Computed values

Calculations on Ge-Ge scission by NH2O⁻(aq) (Ge model cluster: GeH(GeH3)2-GeH3) (explicit solvation by 3 extra waters, 1 molar etchant, direct channel, not via an adduct) with PBE0-D3(BJ)/SMD//B3LYP-D4 (remark: this method missed its lab check; ωB97M-V's barriers for Ge and SiGe are far above those from measured etch rates) yield a ΔG‡ at 25 °C (maximum rise in G from the reactants or any prior minimum) of 128.7 kJ mol⁻¹ and a log10 of the Eyring rate constant per bond (s⁻¹) at 25 °C and 1 M etchant of -9.7. With PBE0-D3(BJ)/SMD//B3LYP-D4, we obtain for the aqueous cleavage of the Ti-O bond of Ti(OH)3-OTi(OH)3 (a cluster model of TiO2) by acid hydrolysis with H3O⁺ (6 further explicit waters, etchant at 1 mol/L, hydrolysis) (remark: this method missed its lab check; the metal has fewer neighbors than in many solids, so may react far more easily than its film; the metal may hold too few waters; ωB97M-V's barriers on metals are below measured ones; forms with a further bridge, which can be much lower, were left out) a ΔG‡ at 25 °C (maximum rise in G from the reactants or any prior minimum) of 50.4 kJ mol⁻¹ and a log10 of the Eyring rate constant per bond (s⁻¹) at 25 °C and 1 M etchant of 4.0. With r2SCAN-D4/SMD//B3LYP-D4, we obtain for the aqueous oxidation of the Si-Si bond of SiF3-SiH2SiH3 (a cluster model of silicon) by H2O2 (3 further explicit waters, etchant at 1 mol/L, multistep oxidation) (remark: this method missed its lab check) a ΔG‡ at 25 °C (maximum rise in G from the reactants or any prior minimum) of 25.2 kJ mol⁻¹ and a log10 of the Eyring rate constant per bond (s⁻¹) at 25 °C and 1 M etchant of 8.4. With ωB97M-V/SMD//B3LYP-D4, we obtain for the oxidation of the Si–Ge bond in the SiGe cluster model SiH2(GeH3)-GeH3 by HOCl in aqueous solution (one-step oxidation pathway at c_etchant = 1 M, model with 3 additional explicit H₂O) (remark: this method missed its lab check; only the oxidant's O transfer was searched, and its Cl transfer may be much faster; ωB97M-V's barriers for Ge and SiGe are far above those from measured etch rates) a ΔG‡ at 25 °C (maximum rise in G from the reactants or any prior minimum) of 105.9 kJ mol⁻¹, a log10 of the Eyring rate constant per bond (s⁻¹) at 25 °C and 1 M etchant of -5.8 and a log10 k_Eyring (second order, per bond, k in L mol⁻¹ s⁻¹, dilute limit, 25 °C) of -5.8.